Calculated properties

At the TPSSh level, Rb₁₂Zn₆PTe₁₁ (space group P1, no. 1) shows a computed widest gap near the Fermi level of 1.539 eV, a computed gap between filled and empty levels of 1.206 eV and a largest spin moment on one atom of 0.336 μB. According to PBEsol, a (001)-oriented Y₆Ru₅Ag surface (space group Immm, no. 71) (21.5 Å thin film) has a work function of 3.64 eV. According to r2SCAN, a (11-20)-oriented MgSnO₃ surface (space group R3c, no. 161) (5.3 Å thin film) has an ionization potential of 6.66 eV. At the HLE16 level, a two-dimensional structure of InSe₂ (space group C2/m, no. 12) (number of layers: 3) shows an electron affinity of 6.28 eV.